DFT results

1. the gas-phase oxygen transfer Ru(C2H5)Cp(CO) + N2O → RuO(C2H5)Cp(CO) + N2: r2SCAN-D4//ωB97X-D3(BJ) (remark: the same calculation in ωB97M-V missed its lab check on transition metals' reaction enthalpies) reaction enthalpy at 298 K -94.2 kJ/mol
2. unimolecular decomposition of CH2FCH=CH2 to CH2FCCH2 + H in the gas phase, parent molecule: 3-fluoropropene: r2SCAN-D4//ωB97X-D3(BJ) (remark: not checked against measurements) bond dissociation energy at 0 K 4.38 eV
3. amorphous oxide with a metal composition of In:Ga:Zn = 1:3:2, Ga atom (bonded to 4 O; 2.91 Å from the defect) at interstitial H (charge +1; as a hydroxyl; nearest metals Ga at 2.5 Å, In at 2.6 Å, Zn at 2.7 Å, Ga at 2.9 Å and Ga at 3.3 Å): HSE06 on r2SCAN geometries (remark: such values missed their lab check; a learned potential made the glass) quadrupole coupling C_Q of ⁷¹Ga 11.4 MHz
4. β-Ga2O3 (C2/m) with substitutional La_Ga at a concentration of 3.2×10²¹ cm⁻³ (8.33% of Ga sites), periodic neutral impurity centers, 6 O in the first coordination shell, pristine r2SCAN lattice vectors, non-SOC calculation: r2SCAN (remark: not checked against measurements) calculated mean energy of the impurity band in the gap (above the valence band edge) 0.12 eV, calculated bottom of the impurity band in the gap (above the valence band edge) 0.07 eV, calculated top of the impurity band in the gap (above the valence band edge) 0.18 eV, filling of the impurity band in the gap 100 %, share on La of the impurity band in the gap 7 %, share on La's neighbors of the impurity band in the gap 52 %